* WRh₈, film, in (110) orientation,, approx. thickness: 11 Å, orientation: {100} (parent cubic basis), substitution: Co for outermost Rh: HSE06 hybrid DFT (remark: doubtful: the result may owe much to the strain of another method's geometry) magnetic moment per atom 0.77 μ_B/atom